formula; space group; case; functional; remark; result
the aqueous cleavage of the Si-C bond of Si(OH)3-CF3 (a cluster model of a low-k film, as made or after a plasma) by HF2⁻; -; 3 further explicit waters, etchant at 1 mol/L, associative path; ωB97M-V/SMD//B3LYP-D4; this method missed its lab check; "Gibbs energy of activation at 25 °C taken as the largest increase from the reactants or any preceding minimum 66.9 kJ mol⁻¹; decadic logarithm of the Eyring–Polanyi rate per bond in s⁻¹ at 25 °C with etchant at 1 mol dm⁻³ 1.1; common logarithm of the per-bond second-order rate constant k_2 in L mol⁻¹ s⁻¹ (Eyring theory, 25 °C, infinite dilution) 3.7"
(111)A-oriented InP with a clean 2×2 surface; -; neutral Sb atom on P's site, 1.80 nm² cell; r2SCAN+rVV10; -; "Bader charge of the Sb atom (in the second atomic layer (a fourfold site)) -0.60 e; Bader charge of the Sb atom (in the second atomic layer (a threefold site)) -0.25 e; q_Bader(Sb), fourth atomic layer -0.63 e; Bader charge of Sb in the sixth atomic layer -0.59 e"
reaction [Zn(H2O)6]²⁺ + C10H8N2 ⇌ [Zn(C10H8N2)(H2O)4]²⁺ + 2 H2O in aqueous solution; -; ligand, in any protonation state: 2,2′-bipyridine; LC-ωPBE-D3(BJ)/SMD//B3LYP-D4 with no outer waters; "the same calculation in ωB97M-V/SMD missed its lab check; the method's mean absolute error on like measurements is 10.4 log units"; common logarithm of the equilibrium binding constant at 25 °C 12.0
added argon atom in amorphous MoN; -; mean over cells, without zero-point energy; r2SCAN; "not checked against measurements; the glass itself settled at a site, which makes this unsure; a most stable site has a host atom moved to another place, and a lower one may have been missed; a site's energy may be too low, if the glass itself settled; a learned potential made the glass"; ΔE_sol,min per atom (Ar gas reference) 3.49 eV
monoclinic hafnium oxide; P2_1/c, #14; Ti–Li complex (Ti_Hf–Li_i), charge -1, spin 1, about C1 symmetry, nucleus: O with 1 Li at 2.14 Å, 3 Hf at 2.16 to 2.22 Å and 1 Ti at 2.29 Å, 2.29 Å from the atom with the most spin; r2SCAN on HSE06 geometries; in a test radical the isotropic part was over 25% off the all-electron value; "isotropic hyperfine parameter a for ¹⁷O -0.84 MHz; electron–nuclear dipolar coupling constant T for ¹⁷O (A∥ = A_iso + 2T) -0.82 MHz"
C_i near the interface of nitrided SiO2 with polar-face 4H-SiC; -; 1.2 Å into the amorphous SiO2 from interface 1, the Si face, (0001), of 4H-SiC against nitrided SiO2, bonded to 1 C + 1 H at charge +2, bonded to 1 C + 1 H + 2 Si at charge -2; HISS; "one site in one model; the defect moves or rebonds away from this site; the same calculation in HSE06 missed its lab check"; "effective correlation energy U_eff at charge state 0 2.17 eV; effective correlation energy U_eff at charge state -1 0.04 eV"
product-side complex on the gas-phase ligand-exchange pathway from Hf(C2H5)Cl3 + Zn(C2H5)2 to Hf(C2H5)2Cl2 + Zn(C2H5)Cl; -; singlet; ωB97M-V//ωB97X-D3(BJ); not checked against measurements; H_rel (298 K, separated reactants as zero) -40.0 kJ mol⁻¹
amorphous oxide with a metal composition of In:Ga:Zn = 1:1:4; -; "O atom (of a hydroxyl; neighbours Zn at 1.98 Å (which has 3 O), Zn at 2.01 Å (4 O), Zn at 2.15 Å (5 O); H at 1.002 Å; 1.0 Å from the defect) at interstitial H (charge -1; as a hydroxyl; nearest metals Zn at 2.3 Å, Zn at 2.7 Å, Zn at 2.7 Å, Ga at 2.8 Å and In at 2.8 Å)"; LAK on r2SCAN geometries; "such values missed their lab check; a learned potential made the glass; metals trap two of the electrons, and in HSE06 such forms are almost never as stable as charge +1; includes a lasting rearrangement of the glass"; "¹⁷O quadrupolar coupling constant C_Q -3.94 MHz; EFG tensor asymmetry 0.53"
amorphous In-Ga-Zn oxide (In:Ga:Zn = 2:1:2); -; O atom (neighbours Zn at 1.93 Å (which has 4 O), In at 2.04 Å (5 O), In at 2.20 Å (6 O)), defect-free, quenched sample 6, 1 eV broadening, energy scale calibrated to ZnO's measured peak; r2SCAN with half a core hole; "such values missed their lab check; a learned potential made the glass"; "rising-edge energy at 0.25 Mb in the O K-edge absorption spectrum 531.08 eV; O K-edge XAS centroid (528–548 eV) 538.41 eV; location of the 1st of 4 maxima in the O K-edge absorption cross-section 535.9 eV; hν at the 2nd of 4 O K-edge absorption maxima 539.3 eV; O K-edge XANES peak position (peak 3 of 4) 542.4 eV; E_peak (O K-edge XAS, peak 4 of 4) 545.1 eV"
rutile germanium dioxide; -; Fe interstitial (Fe_i), in the lowest form on its migration path; PBEsol; "the supercell may bias an open shell's anisotropy; not checked against measurements"; "lowest principal value of the elastic dipole tensor for q = +2, E_F = E_VBM (positive = expansive) 10.0 eV; P_2 (principal elastic dipole components ordered P_1 ≤ P_2 ≤ P_3, positive = expansive), q = +2, E_F = E_VBM 10.3 eV; largest principal value of the elastic dipole tensor in charge state +2 with the Fermi level at the VBM (positive for lattice expansion) 30.5 eV"
substitutional lanthanum (La_Hf) near the interface in an amorphous HfO2-on-InGaZn4O7 stack, both layers amorphous; -; 0.8 Å into the amorphous HfO2 from interface 1, at a site bonded to 5 O; HSE06; "one site in one model; this method missed its lab check"; Fermi contact coupling of 17O at the atom carrying the most spin, charge state 0 -86.1 MHz
a-Y2O3; -; one Ar atom, at one cell's lowest site, centred 1.04 Å from the nearest atom of the undisturbed glass, closest contact Ar to O 2.84 Å; PBE0-D3(BJ) on r2SCAN+rVV10 geometries; "not checked against measurements; a learned potential made the glass; bonds of the glass change"; incorporation energy E_inc (free-gas reference, negative means bound) 0.77 eV
hexagonal lanthanum oxide; P-3m1, #164; vacancy–H complex (V_O–H_i), charge +1, at a 6-fold site of O, D3d symmetry, local vibrational mode: the highest of 2; r2SCAN; the H fills the vacancy; "harmonic vibrational frequency 789 cm^-1; ω_harm (70-site cell, 1 k-point) 790 cm^-1; harmonic vibrational frequency of the deuterated defect (H → D) 579 cm^-1"
reaction 1/2 [Cu(iPr-amd)]2(g) + 3 Al(C2H5)3(g) → CuAl2(s) + Al(iPr-amd)(C2H5)2(g) + 7/2 C2H4(g) + 7/2 C2H6(g); -; iPr-amd: N,N'-diisopropylacetamidinate; ωB97M(2) with measured sublimation enthalpies and rev-vdW-DF2's formation energy of the solid; the same calculation in ωB97M-V missed its lab check; ΔH_rxn(298 K) -1.67 eV
Ge3≡Ge• dangling bond near the HfO2/Ge(001) interface; -; 0.6 Å into the Ge from interface 1, the upper (001) face of Ge against HfO2, total charge 0, reaction: Ge• + HCl → Ge-Cl + H; LC-ωPBE; "one path at one site in one model; the released atom ends up bonded, not free; an end point may not be fully relaxed; the path dips below its start; not checked against measurements"; reaction energy, ΔE 0.12 eV
wurtzite zinc oxide; P6_3mc, #186; Pb atom occupying a Zn lattice site (Pb_Zn), net spin 0 μB at charge +2 and 1 μB at charge +1; r2SCAN; such barriers missed their lab check, and real ones can be far lower; "non-radiative electron-capture barrier by Marcus theory, starting from charge state +2 0.07 eV; classical hole trapping barrier from configuration-coordinate potential energy curves, defect charge +1 before capture 0.11 eV; nonradiative hole capture barrier in the Marcus approximation, charge state +1 before capture 0.10 eV"